Crystal; Symmetry; Theory; Computed band gap [eV]
orthorhombic Ni₄O₅; Cmcm, no. 63; LDA+U; 0.00